DFT results

formula & system & functional & remark & switching barrier [meV per formula unit] \\
\hline
polar orthorhombic ZrO2 doped with 6.25% Al (cation-site basis) with both compensating (1.56%) and uncompensated (1.56%) vacancies on the O sites & no applied stress, one quasirandom Zr30Al2O62 supercell, single-domain homogeneous reversal, Pbcm-mediated, O crossing from one side of the cation planes to the other & HSE06 on r²SCAN+rVV10 geometries & not checked against measurements & 156.3 \\